Calculated properties

Sn4GeSiC2 (Pm), at 4 GPa by DFT-HSE06 → DOS within ~0.2 eV of EF 0.135 states/eV per atom
La2NiLiGe4 (Amm2) by DFT-r2SCAN → DOS within ~0.2 eV of EF 0.322 states/eV per atom